Simulation summary

monoclinic HfO2 (space group P21/c), substitutional Te on the O site, O site surrounded by 4 Hf atoms averaging 2.20 Å away, m_tot(q = +3) = 1 μB, m_tot(q = +2) = 0 μB, q = +2 not in its ground-state configuration / HSE06 (remark: it has rearranged away from the named sites; one charge is never the lowest (negative U)) / trap level Et − Ev (+3/+2): 2.37 eV / trap depth Ec − Et (+3/+2): 3.35 eV
4H-SiC, substitutional La on the C site, lattice site of multiplicity 2 and Wyckoff letter b, bonded to 4 Si, bond lengths averaging 1.88 Å / HSE06 (remark: less sure for a partly filled d or f shell; the host's gap may be too narrow; not checked against measurements) / trap level Et − Ev (0/-1): 2.22 eV / trap depth Ec − Et (0/-1): 0.92 eV